First-principles data

Calculations on gaseous SMe⁺ (singlet, rearranged, cation of: methanethiyl radical) with ωB97X-D3(BJ) yield a Hirshfeld charge on S of 0.43 e.